Computed values

| Formula | Theory | Energy relative to the starting structure [eV] |
|---|---|---|
| Si: silicon with 5 H added, structure ec16a3 | PBEsol | -1.01 |